triclinic MgCdPbSiPAs3 (P1, triclinic) by GGA-PBEsol -> average volume per atom 26 Å^3/atom
tetragonal AuIn3As2Te2 (P-4m2, tetragonal), at 4 GPa by r²SCAN+D4+SOC -> average volume per atom 29 Å^3/atom
orthorhombic TaTi3Si8 (C222, orthorhombic) by MACE-MPA-0 (machine-learned potential) -> average volume per atom 14 Å^3/atom
rhombohedral PbCd5Te5S (R3, rhombohedral) by PET-OMAD-S (machine-learned potential) -> average volume per atom 34 Å^3/atom
In2Al2NSb3 (R3m) by HSE -> average volume per atom 27 Å^3/atom
CGe2Si5 (Pmm2) by r²SCAN -> average volume per atom 18 Å^3/atom
trigonal RhPt2Al2 (P-3m1, trigonal) by HSE -> average volume per atom 15 Å^3/atom
rhombohedral Sn3Si5 (R3m, rhombohedral) by GFN1-xTB (tight binding) -> average volume per atom 26 Å^3/atom